Calculated properties

Crystal & Symmetry & System & Method & Result \\
\hline
Sr$_2$FeTiO$_6$ & P4/mmm, no. 123 & neutral O-site vacancy (V$_{\mathrm{O}}$) & r2SCAN+U & change of the net moment by a vacancy 1.98 μB \\
CuBe2AlTe3Se & P1 & - & HSE06 & volume 23.4 Å³/atom \\
LaY$_7$N$_8$ & Fm$\bar{3}$m, no. 225 & - & r²SCAN & density 5.97 g/cm³; energy above competing phases 34 meV/atom; cohesive energy 6.31 eV/atom \\
Lu$_2$Hf$_3$Ta$_2$O$_{14}$ & C2/m, no. 12 & - & HSE06 & theoretical band gap 4.40 eV \\
Mg$_3$Be$_8$Al$_6$Si$_2$N$_{16}$ & P$\bar{3}$m1, no. 164 & - & HSE06 with spin-orbit coupling where it matters, at 300 K & density-of-states mass of the electrons in HSE06 0.69 mₑ \\
Ba$_2$Sr$_2$Cu$_2$MgScO$_5$TeSeF & P4/nmm, no. 129 & - & HSE06+D3 & theoretical band gap 2.46 eV \\
La$_6$Ti$_4$TcSb$_6$SiO$_{36}$ & P3, no. 143 & - & r²SCAN & volume 13.5 Å³/atom \\
Sr$_4$HfGe$_3$O$_{12}$ & Im$\bar{3}$m, no. 229 & - & r²SCAN & volume 11.7 Å³/atom \\